Calculated properties

r²SCAN predicts that the (1 1 0) facet of TaWN2 (tantalum tungsten nitride) in #36 (12.2 Å film) has an average nearest-neighbor distance of 2.125 Å, a distance between the top and bottom atomic planes of the slab of 11.01 Å and a shortest nearest-neighbor distance of 2.017 Å. PBEsol+DMFT gives the (0 1 0) facet of V2FePt3 intermetallic in #65 (5.7 Å film) (remark: not the ground state) a largest persistent d-electron local moment in the paramagnet of 2.317 μB and a highest instantaneous on-site magnetic moment of the d electrons of 2.644 μB. GGA-PBEsol gives the (1 0 0) facet of CoNi2Zn intermetallic in #139 (3.5 Å film) a net magnetic moment μ of 0.6 μB/atom. r²SCAN gives CdGa2HfO6 (cadmium gallium hafnium oxide) in #164 a cell volume per atom of 12 Å³/atom. r²SCAN gives In2Al5GaP6Sb2 in Pm a mass density of 3.769 g/cm^3, an average nearest-neighbor distance of 2.427 Å, a cell length a of 7.032 Å, a b-axis lattice constant of 4.062 Å, a c-axis lattice parameter of 13.53 Å and an angle between the a and c axes of the conventional cell of 100.0 deg. GGA-PBEsol gives Pd4Au3Sn in I4/mmm a bulk modulus of 179 GPa. OFR2 gives Cr12Ga2Sn intermetallic in #87 a N(E) within ~0.4 eV of E_F of 0.668 states/eV per atom. BEEF-vdW gives a Mg_Zn center in CaZn2GaAl intermetallic in #119 (1 in 10) a N(E) within ~0.4 eV of E_F of 0.353 states/eV per atom. GGA-PBEsol gives the (11-20) facet of SrRhZnIn intermetallic in #160 (4.4 Å film) an E_vac − E_F of 3.2 eV. OFR2 predicts that ordered Hf0.5Zr0.5Ir3 in #123 has a N(E) within ~0.4 eV of E_F of 0.750 states/eV per atom. PET-MAD-S 1.6+D3(BJ) (machine-learned potential) predicts that Ge(1 1 0) in #136 (9.2 Å film, hydrogen-capped) has a γ (relative to bulk and molecular H2) of 0.419 J m-2. HSE predicts that CaFeO2Cl in #12 has a maximum spin magnetic moment on a single atom of 4.176 μB. vdW-DF3-opt1 gives an Y_i⁰ center in Y6NiIn2 intermetallic in #189 (27-atom cell) a N(E) within ~0.4 eV of E_F of 1.231 states/eV per atom. GGA-PBEsol gives a Na_Ca center in C15 CaPd2 in #227 (25% Na) a N(E) within ~0.4 eV of E_F of 0.476 states/eV per atom. GGA-PBEsol predicts that a Ta_Ge center in MnCo2Ge (manganese cobalt germanide) in #225 (12.5% Ta) has a cell length a of 5.687 Å, a mean distance between the dopant and its 8 nearest neighbours of 2.485 Å and a relative variation of the volume per atom of 1.811 %. MVS predicts that an Ir_Ru center (6-fold site) in Sc4Ru7Ge6 (scandium ruthenium germanide) in #229 (1 in 14) has a N(E) within ~0.4 eV of E_F of 0.679 states/eV per atom.